amorphous InGaZnO_x (In/Ga/Zn molar ratio 3/1/2), In atom (bonded to 5 O and 1 H; to 5 O without the defect; 1.95 Å from the defect) at interstitial H (charge -1; as H on metal; nearest metals In at 1.9 Å, In at 2.0 Å, Zn at 2.3 Å, Zn at 2.8 Å and In at 3.2 Å) by HSE06 on r2SCAN geometries (remark: such values missed their lab check, which had only other elements; a learned potential made the glass; usually not the lowest form at this charge) => quadrupole coupling C_Q of ¹¹⁵In 242 MHz
amorphous In-Zn mixed oxide with a molar In-to-Zn ratio of 1:2, In atom (bonded to 5 O; 3.90 Å from the defect) at an O vacancy holding one H (charge +1; as H on metal; the missing O was bonded to 3 In and 2 Zn; nearest metals Zn at 1.9 Å, In at 2.1 Å, In at 2.5 Å, In at 2.7 Å and Zn at 2.7 Å) by LAK on r2SCAN geometries (remark: such values missed their lab check, which had only other elements; a learned potential made the glass) => quadrupole coupling C_Q of ¹¹⁵In 144 MHz
amorphous InGaZnO_x (In/Ga/Zn molar ratio 1/2/1), In atom (bonded to 6 O at 2.07 to 2.44 Å), pristine, quenched model 8 by r2SCAN with semicore states (remark: such values missed their lab check, which had only other elements; a learned potential made the glass; the sign means little, as η is near 1) => quadrupole coupling C_Q of ¹¹⁵In 143 MHz
amorphous In-Ga-Zn oxide (In:Ga:Zn = 2:1:3), In atom (neighbours O at 2.08, 2.08, 2.15, 2.23 and 2.25 Å; nearest metal Ga at 2.91 Å; 2.35 Å from the defect) at an O vacancy (charge +2; the missing O was bonded to 2 In and 1 Zn; nearest metals In at 2.3 Å, In at 2.5 Å, Zn at 2.8 Å, Ga at 2.9 Å and Ga at 3.0 Å) by HSE06 on r2SCAN geometries (remark: such values missed their lab check, which had only other elements; a learned potential made the glass) => quadrupole coupling C_Q of ¹¹⁵In -251 MHz, field-gradient asymmetry η 0.33
amorphous In-Zn oxide (In:Zn = 1:1), In atom (bonded to 4 O; 3.74 Å from the defect) at an O vacancy (charge 0; the missing O was bonded to 3 In and 1 Zn; nearest metals Zn at 1.6 Å, In at 2.0 Å, In at 2.0 Å, In at 2.9 Å and In at 3.1 Å) by HSE06 on r2SCAN geometries (remark: such values missed their lab check, which had only other elements; a learned potential made the glass) => quadrupole coupling C_Q of ¹¹⁵In 263 MHz
amorphous In-Ga mixed oxide with a molar In-to-Ga ratio of 1:1, In atom (bonded to 6 O; 2.61 Å from the defect) at interstitial H (charge +1; as a hydroxyl; nearest metals Ga at 2.4 Å, Ga at 2.5 Å, In at 2.6 Å, In at 2.6 Å and In at 2.7 Å) by LAK on r2SCAN geometries (remark: such values missed their lab check, which had only other elements; a learned potential made the glass; the sign means little, as η is near 1) => quadrupole coupling C_Q of ¹¹⁵In -252 MHz
amorphous InGaZnO_x (In/Ga/Zn molar ratio 2/3/1), In atom (bonded to 6 O at 2.07 to 2.40 Å), pristine, quenched model 4 by r2SCAN with semicore states (remark: such values missed their lab check, which had only other elements; a learned potential made the glass) => quadrupole coupling C_Q of ¹¹⁵In 269 MHz
amorphous In-Zn oxide (In:Zn = 5:1), In atom (bonded to 5 O at 2.09 to 2.17 Å), defect-free, quenched sample 7 by LAK on r2SCAN geometries (remark: such values missed their lab check, which had only other elements; a learned potential made the glass) => quadrupole coupling C_Q of ¹¹⁵In 210 MHz
amorphous InGaZnO_x (In/Ga/Zn molar ratio 1/4/1), In atom (bonded to 6 O at 2.04 to 2.35 Å), pristine, quenched model 6 by LAK on r2SCAN geometries (remark: such values missed their lab check, which had only other elements; a learned potential made the glass; the sign means little, as η is near 1) => quadrupole coupling C_Q of ¹¹⁵In -165 MHz
amorphous In2O3, In atom (bonded to 6 O; 2.65 Å from the defect) at an O vacancy (charge +2; the missing O was bonded to 4 In; nearest metals In at 2.2 Å, In at 2.6 Å, In at 2.7 Å, In at 2.8 Å and In at 3.6 Å) by DFT-r2SCAN (remark: such values missed their lab check, which had only other elements; a learned potential made the glass; includes a lasting rearrangement of the glass) => quadrupole coupling C_Q of ¹¹⁵In 177 MHz, field-gradient asymmetry η 0.65
amorphous In-Ga mixed oxide with a molar In-to-Ga ratio of 2:1, In atom (bonded to 5 O; to 6 O without the defect; 2.09 Å from the defect) at an O vacancy (charge 0; the missing O was bonded to 2 In and 2 Ga; nearest metals In at 1.8 Å, Ga at 1.8 Å, In at 2.1 Å, Ga at 2.3 Å and Ga at 3.7 Å) by LAK on r2SCAN geometries (remark: such values missed their lab check, which had only other elements; a learned potential made the glass; the sign means little, as η is near 1) => quadrupole coupling C_Q of ¹¹⁵In 250 MHz
amorphous In-Ga mixed oxide with a molar In-to-Ga ratio of 3:1, In atom (bonded to 5 O; to 6 O without the defect; 2.52 Å from the defect) at an O vacancy with one H 2.6 Å away (charge -1; as H on metal; the missing O was bonded to 3 In; the metals nearest to the vacant site are In at 1.6 Å, In at 2.2 Å, In at 2.5 Å, In at 2.8 Å and Ga at 3.0 Å) by DFT-r2SCAN (remark: such values missed their lab check, which had only other elements; a learned potential made the glass; it may ionize in a larger cell; metals trap two of the electrons, and in HSE06 such forms are almost never as stable as charge +1) => quadrupole coupling C_Q of ¹¹⁵In 237 MHz, field-gradient asymmetry η 0.58
amorphous InGaZnO_x (In/Ga/Zn molar ratio 3/1/1), In atom (bonded to 5 O; 3.44 Å from the defect) at interstitial H (charge +1; as a hydroxyl; nearest metals In at 2.4 Å, Zn at 2.6 Å, In at 2.6 Å, In at 2.9 Å and Ga at 3.0 Å) by DFT-r2SCAN (remark: such values missed their lab check, which had only other elements; a learned potential made the glass) => quadrupole coupling C_Q of ¹¹⁵In -305 MHz, field-gradient asymmetry η 0.49
amorphous In-Ga-Zn oxide (In:Ga:Zn = 1:1:2), In atom (bonded to 6 O; 2.76 Å from the defect) at an O vacancy holding two H (charge +2; as one H on metal and a hydroxyl; the missing O was bonded to 1 Ga and 2 Zn; nearest metals Ga at 1.9 Å, Zn at 2.0 Å, Zn at 2.5 Å, Ga at 3.3 Å and Zn at 3.4 Å) by DFT-r2SCAN (remark: such values missed their lab check, which had only other elements; a learned potential made the glass) => quadrupole coupling C_Q of ¹¹⁵In -91 MHz, field-gradient asymmetry η 0.46
amorphous In-Ga-Zn oxide (In:Ga:Zn = 2:1:2), In atom (bonded to 6 O; 3.76 Å from the defect) at an O vacancy holding one H (charge +1; as H on metal; the missing O was bonded to 2 In and 1 Ga; nearest metals In at 2.0 Å, Ga at 2.0 Å, In at 2.1 Å, Ga at 3.2 Å and Zn at 3.6 Å) by HSE06 on r2SCAN geometries (remark: such values missed their lab check, which had only other elements; a learned potential made the glass; includes a lasting rearrangement of the glass) => quadrupole coupling C_Q of ¹¹⁵In 113 MHz
amorphous InGaZnO_x (In/Ga/Zn molar ratio 10/1/1), In atom (bonded to 6 O at 2.14 to 2.31 Å) (the lower in coupling of 2 such), pristine, quenched model 7 by LAK on r2SCAN geometries (remark: such values missed their lab check, which had only other elements; a learned potential made the glass) => quadrupole coupling C_Q of ¹¹⁵In 167 MHz
amorphous InGaZnO_x (In/Ga/Zn molar ratio 3/2/1), In atom (bonded to 5 O; to 6 O without the defect; 2.50 Å from the defect) at an O vacancy (charge +2; the missing O was bonded to 4 In; nearest metals In at 2.2 Å, In at 2.4 Å, In at 2.5 Å, In at 2.5 Å and In at 3.0 Å) by DFT-r2SCAN (remark: such values missed their lab check, which had only other elements; a learned potential made the glass) => quadrupole coupling C_Q of ¹¹⁵In -294 MHz, field-gradient asymmetry η 0.07
amorphous In-Zn mixed oxide with a molar In-to-Zn ratio of 2:1, In atom (bonded to 6 O; to 5 O without the defect; 3.87 Å from the defect) at interstitial H (charge -1; as H on metal; nearest metals In at 1.9 Å, In at 1.9 Å, In at 2.5 Å, In at 3.1 Å and In at 3.4 Å) by LAK on r2SCAN geometries (remark: such values missed their lab check, which had only other elements; a learned potential made the glass; the structure isn't a minimum in HSE06; usually not the lowest form at this charge; includes a lasting rearrangement of the glass) => quadrupole coupling C_Q of ¹¹⁵In 229 MHz
amorphous InGaZnO_x (In/Ga/Zn molar ratio 1/1/4), In atom (bonded to 5 O; 3.56 Å from the defect) at an O vacancy (charge 0; the missing O was bonded to 4 Zn; nearest metals Zn at 1.6 Å, Zn at 1.9 Å, Zn at 1.9 Å, Zn at 3.0 Å and In at 3.6 Å) by HSE06 on r2SCAN geometries (remark: such values missed their lab check, which had only other elements; a learned potential made the glass) => quadrupole coupling C_Q of ¹¹⁵In 186 MHz
amorphous In-Zn mixed oxide with a molar In-to-Zn ratio of 1:5, In atom (bonded to 5 O; 2.87 Å from the defect) at an O vacancy holding one H (charge +1; as H on metal; the missing O was bonded to 2 In and 2 Zn; nearest metals Zn at 2.0 Å, Zn at 2.0 Å, In at 2.2 Å, In at 2.9 Å and Zn at 3.2 Å) by LAK on r2SCAN geometries (remark: such values missed their lab check, which had only other elements; a learned potential made the glass) => quadrupole coupling C_Q of ¹¹⁵In 244 MHz
amorphous InGaZnO_x (In/Ga/Zn molar ratio 4/1/1), In atom (bonded to 5 O; 2.60 Å from the defect) at two interstitial H from a split H2 (charge 0; as one H on metal and a hydroxyl; the metals nearest to either H are In at 1.8 Å, In at 2.6 Å, In at 2.6 Å, In at 2.6 Å and In at 2.7 Å) by HSE06 on r2SCAN geometries (remark: such values missed their lab check, which had only other elements; a learned potential made the glass) => quadrupole coupling C_Q of ¹¹⁵In 251 MHz
amorphous In-Zn mixed oxide with a molar In-to-Zn ratio of 1:3, In atom (bonded to 5 O; 2.94 Å from the defect) at an O vacancy holding one H (charge -1; as H on metal; the missing O was bonded to 1 In and 3 Zn; nearest metals In at 1.5 Å, Zn at 1.8 Å, Zn at 1.9 Å, Zn at 2.2 Å and In at 3.3 Å) by LAK on r2SCAN geometries (remark: such values missed their lab check, which had only other elements; a learned potential made the glass; it may ionize in a larger cell; metals trap two of the electrons, and in HSE06 such forms are almost never as stable as charge +1) => quadrupole coupling C_Q of ¹¹⁵In -217 MHz
amorphous In-Ga mixed oxide with a molar In-to-Ga ratio of 1:5, In atom (bonded to 5 O at 2.07 to 2.16 Å), pristine, quenched model 6 by r2SCAN with semicore states (remark: such values missed their lab check, which had only other elements; a learned potential made the glass) => quadrupole coupling C_Q of ¹¹⁵In 361 MHz
amorphous InGaZnO_x (In/Ga/Zn molar ratio 2/1/1), In atom (bonded to 5 O; 2.82 Å from the defect) at interstitial H (charge -1; as a hydroxyl; nearest metals In at 2.4 Å, Ga at 2.5 Å, In at 2.8 Å, In at 2.8 Å and In at 3.2 Å) by DFT-r2SCAN (remark: such values missed their lab check, which had only other elements; a learned potential made the glass; it may ionize in a larger cell; metals trap two of the electrons, and in HSE06 such forms are almost never as stable as charge +1; includes a lasting rearrangement of the glass) => quadrupole coupling C_Q of ¹¹⁵In 82 MHz, field-gradient asymmetry η 0.80
amorphous InGaZnO_x (In/Ga/Zn molar ratio 5/1/6), In atom (neighbours O at 2.12, 2.17, 2.20, 2.21 and 2.27 Å; H at 1.87 Å; nearest metal Zn at 2.92 Å; 1.87 Å from the defect) at interstitial H (charge -1; as H on metal; nearest metals In at 1.9 Å, In at 2.1 Å, Zn at 2.7 Å, Zn at 2.9 Å and In at 3.1 Å) by DFT-r2SCAN (remark: such values missed their lab check, which had only other elements; a learned potential made the glass; usually not the lowest form at this charge) => quadrupole coupling C_Q of ¹¹⁵In -203 MHz, field-gradient asymmetry η 0.58
amorphous In-Ga-Zn oxide (In:Ga:Zn = 1:3:2), In atom (bonded to 6 O; 3.99 Å from the defect) at interstitial H (charge -1; as H on metal; nearest metals Zn at 1.7 Å, Zn at 1.7 Å, Ga at 2.6 Å, Ga at 3.0 Å and Zn at 3.6 Å) by DFT-r2SCAN (remark: such values missed their lab check, which had only other elements; a learned potential made the glass; usually not the lowest form at this charge; the sign means little, as η is near 1) => quadrupole coupling C_Q of ¹¹⁵In -69 MHz, field-gradient asymmetry η 0.91